DFT results

Within r²SCAN ΔSCF on r²SCAN+rVV10 geometries, a Cl atom (bonded to Ti, and to Hf of the surface) of intact adsorbed TiCl4 on fluorinated (-111) surface of monoclinic HfO2 with 18.3 F atoms per nm² (adsorbate coverage of 0.76 per nm²) (remark: its lab check passed, but had no case like this; the surface is metastable, as it has a lower form; partly dissociated, with a bond stretched by over 18%; a bond of the surface opens) is found to have a Cl 2p3/2 core ionization energy (relative to the vacuum level of the surface with no adsorbate, calibrated using one experimental peak) of 205.38 eV.